First-principles data

C2/c LaNbO₄(221̄) with a Fd3̄m Ge(111) overlayer by r2SCAN+rVV10 -> work of separation 1.08 J m-2, shortest interatomic distance across the interface 1.85 Å, interfacial dipole 0.81 eV
Cmc2₁ Si₂N₂O(110) on R3̄c GaF₃(011̄2) by r2SCAN+rVV10 with HSE06 band edges -> ΔEv (Si₂N₂O relative to GaF₃) 3.29 eV, ΔEc (Si₂N₂O relative to GaF₃) 2.18 eV
I4̄2d MgGeAs₂(110) on I4̄2d ZnGeAs₂(110) by r2SCAN+rVV10 with HSE06 band edges (remark: not checked against measurements) -> ΔEv (MgGeAs₂ relative to ZnGeAs₂) -0.37 eV, ΔEc (MgGeAs₂ relative to ZnGeAs₂) 0.12 eV
Y₃Si₅ in contact with diamond(111) by r2SCAN -> specific interface energy γi 2.78 J m-2
Hf3Ge2 on c-BN(001) by r2SCAN with HSE06 band edges (remark: this method failed its lab check) -> n-type Schottky barrier height 2.68 eV, p-type Schottky barrier height 3.10 eV
GaN(112̄0) (wurtzite structure) covered by In(101) by r2SCAN+rVV10 with HSE06 band edges -> n-type Schottky barrier height 1.15 eV
Fm-3m Ag(111) on R-3m YOF(0001) by r2SCAN+rVV10 (remark: this method failed a lab check: work of separation) -> work of separation 0.45 J m-2
Ti-terminated PbTiO₃(100) (tetragonal perovskite structure) covered by Ru(0001) by r2SCAN+rVV10 with HSE06 band edges -> n-type Schottky barrier height 0.84 eV
Amm2 KNbO₃(010) with a Fd3̄m MgAl₂O₄(110) overlayer by r2SCAN+rVV10 -> work of separation 2.49 J m-2, shortest interatomic distance across the interface 1.88 Å, interfacial dipole 0.36 eV
R3̄m YOF(0001) with a C2/m Y₂Si₂O₇(110) overlayer by r2SCAN+rVV10 -> work of separation 1.16 J m-2, shortest interatomic distance across the interface 2.18 Å, interfacial dipole -0.07 eV
Cmcm Ca₃VN₃(100) with a R3̄m LiPb(112̄0) overlayer by r2SCAN+rVV10 (remark: this method failed a lab check: work of separation) -> work of separation 0.77 J m-2
V in contact with AlGaSb₂(001) by r2SCAN -> specific interface energy γi 0.73 J m-2
Pnma GdScO₃(100) with a Pnma GeSe(001) overlayer by r2SCAN+rVV10 -> work of separation 0.55 J m-2, shortest interatomic distance across the interface 1.94 Å, interfacial dipole 0.89 eV
P4₂/mnm TiO₂(110) with a Pnma TiSi(001) overlayer by r2SCAN+rVV10 -> shortest interatomic distance across the interface 1.87 Å, interfacial dipole -1.12 eV
P6₃/mmc Tm(0001)/R3̄m B₆P(0001) stack by r2SCAN+rVV10 with HSE06 band edges (remark: this method failed a lab check: a barrier's change between two metals on one substrate; 4f levels left out) -> n-type Schottky barrier height 1.09 eV, p-type Schottky barrier height 2.11 eV
P4/mmm TiAl(101) with a R3̄c AlF₃(101̄4) overlayer by r2SCAN+rVV10 (remark: an idealized interface; this method failed its lab check) -> static (relaxed-ion) inverse interfacial capacitance -4.1 m²/F, relaxed-ion EOT penalty -1.4 Å
P4/nmm WO₃(001) with a Fm3̄m Rh(100) overlayer by r2SCAN+rVV10 -> shortest interatomic distance across the interface 2.04 Å, interfacial dipole -1.25 eV
WB in contact with ZnSe(001) by r2SCAN with HSE06 band edges (remark: this method failed its lab check) -> n-type Schottky barrier height 1.78 eV, p-type Schottky barrier height 0.51 eV
GaGeTe on InSe by r2SCAN+rVV10 with HSE06 band edges (remark: this method failed a lab check: barrier for holes) -> ΔEv (InSe relative to GaGeTe) -1.059 eV
amorphous Al0.8Ga0.2O1.5 on GaN by r2SCAN with hybrid band edges (remark: a learned potential made the glass; this method failed a lab check: barrier for electrons) -> electron injection barrier 2.123 eV
Au in contact with ZnTe(110) by r2SCAN with HSE06 band edges (remark: this method failed a lab check: a barrier's change between two contacts on one III–V crystal; this method failed a lab check: a barrier's change between two nitrides or other such compounds on Si or Ge) -> n-type Schottky barrier height 1.20 eV, p-type Schottky barrier height 0.76 eV [expt.: Au on ZnTe: Schottky barrier for holes 0.65 eV]
BaO(110) (rock salt structure) covered by Ta(110) by r2SCAN+rVV10 -> separation between the metal and substrate slabs 1.84 Å
bismuth replacing silicon at the interface between NiSi₂(110) and Si(110), 1.59×10¹⁴/cm² by r2SCAN (remark: an idealized interface; this method failed its lab check) -> dopant energy on the Si sublattice deep inside NiSi₂, relative to the primary interface site 1.70 eV
film of IrY on a-SiO₂ by r2SCAN (remark: a learned potential made the glass) -> gate electrode EWF 3.300 eV, work function of the separated electrode 2.767 eV
Pm3̄m CsAu(110) on F4̄3m NdPdBi(110) by r2SCAN+rVV10 with HSE06 band edges (remark: 4f levels left out) -> ΔEv (CsAu relative to NdPdBi) -1.59 eV, ΔEc (CsAu relative to NdPdBi) -0.74 eV
In₀.₄₃₇₅Al₀.₃₁₂₅Ga₀.₂₅As/In₀.₀₆₂₅Ga₀.₉₃₇₅As₀.₇₅Sb₀.₂₅, (110) orientation, at the in-plane lattice constant of InP by HSE06 with spin–orbit coupling -> ΔEc (In₀.₀₆₂₅Ga₀.₉₃₇₅As₀.₇₅Sb₀.₂₅ relative to In₀.₄₃₇₅Al₀.₃₁₂₅Ga₀.₂₅As) -0.132 eV, ΔEv (In₀.₄₃₇₅Al₀.₃₁₂₅Ga₀.₂₅As relative to In₀.₀₆₂₅Ga₀.₉₃₇₅As₀.₇₅Sb₀.₂₅) -0.430 eV, calculated band gap Eg of In₀.₄₃₇₅Al₀.₃₁₂₅Ga₀.₂₅As 1.072 eV, calculated band gap Eg of In₀.₀₆₂₅Ga₀.₉₃₇₅As₀.₇₅Sb₀.₂₅ 0.511 eV
4H-SiC channel with an a-Nd₀.₇Al₀.₃O₁.₅ dielectric by r2SCAN with hybrid band edges (remark: a learned potential made the glass; 4f levels left out) -> hole injection barrier 1.925 eV
I-42d CdGeAs2(110) on I-42d CdSiAs2(110), fit 3 by r2SCAN+rVV10 with HSE06 band edges (remark: this method missed its lab check) -> ΔEv (CdGeAs₂ relative to CdSiAs₂) 0.30 eV, ΔEc (CdGeAs₂ relative to CdSiAs₂) -0.70 eV
F4̄3m GaP(110) on F4̄3m AlP(110) by HSE06 -> ΔEv (GaP relative to AlP) 0.59 eV [expt.: the interface of AlP with GaP (zincblende): valence band offset 0.55 eV (GaP's edge is the higher)]
Pnnm InS(010) on Cmc21 Mg2PN3(100) by r2SCAN+rVV10 -> work of separation 0.57 J m-2, shortest interatomic distance across the interface 2.44 Å, interfacial dipole 2.24 eV
LaSi in contact with InAlP₂(110) by r2SCAN with HSE06 band edges (remark: this method failed a lab check: a barrier's change between two contacts on one III–V crystal; this method failed a lab check: a barrier's change between two nitrides or other such compounds on Si or Ge) -> n-type Schottky barrier height 1.11 eV, p-type Schottky barrier height 1.13 eV
Ge in place of Si at the interface of Er3Si5(11-21) on Si(001), 1.69×10¹⁴ per cm² by r2SCAN (remark: an idealized interface; this method failed its lab check) -> energy on the substitutional site in the interior of Si relative to the main interface site 0.24 eV, energy change on moving the dopant from the main interface site to the Si lattice site in the seventh atomic layer on the Si side 0.23 eV, E_rel (substitutional, Si atomic layer 3, main interface site = 0) 0.21 eV, energy with respect to the main interfacial site when replacing Si in the first atomic layer of silicon 0.01 eV, energy on the Si site in the first atomic layer of Er₃Si₅ relative to the main interface site 0.03 eV, relative energy (substituting for Si in atomic layer 3 of Er₃Si₅, vs. main interface site) 0.00 eV